First-principles data

| formula | symmetry | system | functional | result |
|---|---|---|---|---|
| AgCu | P4/mmm, no. 123 | -1.5% [001] uniaxial strain | DFT (r2SCAN) | cell volume per atom 14 Å³/atom |
| CsInCl₄ | P4₂/nmc, no. 137 | biaxially strained by -2.25% in the (001) plane, cell otherwise fixed | DFT-PBEsol | nearest-neighbor distance averaged over all atoms 2.556 Å; minimum first-shell distance around Cs 3.531 Å; longest center-to-vertex distance in the Cs coordination polyhedron 3.531 Å |
| CeCu₂SiGe | I4mm, no. 107 | (100) plane strained biaxially by -1.6% | DFT-PBEsol | cell volume per atom 16 Å³/atom |
| ordered Sn₀.₅Ge₀.₂₅Si₀.₂₅O₂ | I4̄, no. 82 | biaxially strained by +1.6% in the (110) plane, cell otherwise fixed | rigid-ion Morse (force field) | E(ε) − E(0) 5.138 meV per atom; half-trace of the in-plane stress tensor (compression negative) 4.607 GPa |
| Ti₃Co₃Ge₂Si | P6̄, no. 174 | (101̄0) plane strained biaxially by +1.5% | DFT-PBE | c-axis lattice parameter 3.821 Å; density 6.612 g/cc; nearest-neighbor distance averaged over all atoms 2.432 Å; minimum first-shell distance around Ge 2.379 Å; longest center-to-vertex distance in the Ge coordination polyhedron 2.697 Å; strain along the (101̄0) plane normal -1.266 % |
| K₂WCl₆ | Fm3̄m, no. 225 | (001) plane strained biaxially by -1% | SevenNet-0 (machine-learned potential) | cell volume per atom 28 Å³/atom |
| ordered Cd₀.₅Hg₀.₅O | P4/mmm, no. 123 | - | DFT-PBE | a-axis lattice constant 3.437 Å; c-axis lattice parameter 4.831 Å; density 10.04 g/cc; nearest-neighbor distance averaged over all atoms 2.415 Å; minimum first-shell distance around O 2.415 Å; longest center-to-vertex distance in the O coordination polyhedron 2.430 Å |
| Cs2SnGeCl6 | P4/mmm | - | DFT-PBEsol | ΔEf -1.4 eV per atom |